[hybrid DFT (HSE06)] PtRh₂ in #62 (remark: doubtful: it includes the strain energy of another functional's geometry): ΔHf = 0.0 eV per atom
[HISS] (10-10)-oriented In₂PSb surface in #164, slab thickness = 3.4 Å (remark: doubtful): electron work function = 4.7 eV
[DFT (LDA)] (1 1 0)-oriented Cr₄W surface in #87, slab thickness = 4.6 Å: electron work function = 4.2 eV
[hybrid DFT (HSE06)] (0 1 0)-oriented AgCa₄CuN₂ surface in #38, slab thickness = 3.5 Å: EA = 2.0 eV
[HSE12s] AuBaSc in #129, Hf_Sc defect, site fraction 1/8: density of states within about 0.4 eV of the Fermi energy = 1.115 states/eV per atom
[HSEsol] MoRb₄S₄ in #215, V_S⁰ defect, supercell of 36 atoms: calculated max. energy gap near EF = 0.916 eV, calculated gap between the highest occupied and lowest unoccupied levels = 0.916 eV, cell spin magnetic moment = 8 μB, largest on-site spin moment = 1.961 μB
[DFT (r2SCAN)] Fe3Pd13 in Amm2, neutral Pd vacancy (site 4 of 7), 32-atom cell: density of states within about 0.4 eV of the Fermi energy = 0.730 states/eV per atom, near-EF spin polarization = -48.19 %, cell spin magnetic moment = 28.61 μB, largest on-site spin moment = 3.604 μB
[DFT (PBEsol)] Au₆CaGe₂ in #123, Pd_Au defect (12-fold site), site fraction 1/24: density of states within about 0.4 eV of the Fermi energy = 0.322 states/eV per atom
[DFT (PBEsol)] IrNiScTi in #216, Co_Ni defect, site fraction 1/8 (remark: doubtful): cell spin magnetic moment = 0.421 μB
[DFT (PBEsol)] PdNiGe in P4/nmm, neutral N interstitial, 24-atom cell, from the pure elements: E_form = 3.8 eV
[r²SCAN+D3(BJ)] Ca4PBr5 in C2/m, Ge substituting for P, 1 in 4: substitution energy = 2.8 eV
[OFR2] In3AsSb2 in Cmc21, (010) surface, 9.3 Å film: electron work function = 4.2 eV
[hybrid DFT (HSE06)] MgO₁₆W₄Zn₃ in #3, S_O defect (site 8 of 8), site fraction 1/32: substitution energy = 3.6 eV
[HISS] (0 0 1)-oriented Ni₃Si₄ surface in #12, slab thickness = 13.5 Å (remark: doubtful: it includes the strain energy of another functional's geometry): surface formation energy = 1.6 J/m2
[DFT (LDA)] C₂InSeZr₄ in #187, V_Zr⁰ defect (site 2 of 2), vs. pure elements, 32 atoms/cell (remark: doubtful: it includes the strain energy of another functional's geometry): E_form = 5.7 eV
[DFT (PBEsol)] (1 0 1)-oriented CuGa₂Te₄ surface in #121, slab thickness = 10.3 Å: calculated Eg = 0.0 eV
[PET-OMat-S (machine-learned potential)] C₂NbTaV in #160, Si_C defect (next to 3 Ta and 3 V), site fraction 1/14: substitution energy = 2.6 eV
[DFT (PBEsol)] GeNiO₄Zn in #63, F_O defect (3-fold site), with 4.17% fluorine (remark: not the ground state): calculated gap between the highest occupied and lowest unoccupied levels = 0.000 eV
[hybrid DFT (HSE06)] CoGeIrSi₃ in #8: calculated Eg = 0.0 eV
[DFT (LDA)] CoCu₁₀PdPt₂ in #6: net magnetization = 0.1 μ_B/atom
[SevenNet-l3i5 (machine-learned potential)] Co₈Cu in #139 (remark: without LO-TO splitting): highest-frequency Γ mode without LO–TO splitting = 256 1/cm
[r²SCAN+rVV10] MnAsS4 in C2/m: density of states within about 0.4 eV of the Fermi energy = 0.193 states/eV per atom, near-EF spin polarization = -0.45 %, largest on-site spin moment = 2.848 μB
[DFT (r2SCAN)] Ir₅SrZn₇ in #5, Au_Zn defect (next to 5 Ir, 1 Sr and 4 Zn), site fraction 1/14: lattice parameter along the a axis = 10.37 Å, b-axis lattice constant = 8.659 Å, lattice parameter c = 5.476 Å, average distance from the impurity site to the 10 nearest atoms = 2.813 Å, relative change in volume per atom = 0.847 %
[PBEsol+DMFT] stannite-type Cu₂HgSnTe₄, Cr_Sn defect, site fraction 1/4: largest paramagnetic-state d-shell local moment at long times = 4.066 μB, maximum instantaneous local moment of a d shell = 4.203 μB